Computed values

Compound, Symmetry, Theory, Result
Ba5Al3F19, I4/m, r2SCAN meta-GGA, "c-axis hole mass m_h,c 18 mₑ"
luzonite-type In0.25Ga0.75P, -, r2SCAN meta-GGA, conduction-band density-of-states effective mass 0.17 mₑ; conduction band effective density of states N_c at 300 K 1.7e+18 per cm³; E_CB2 − E_CB1 0.26 eV; effective mass of holes 0.47 mₑ; m_h* (DOS) 1.6 mₑ; hole effective density of states (Nv) at 300 K 4.9e+19 per cm³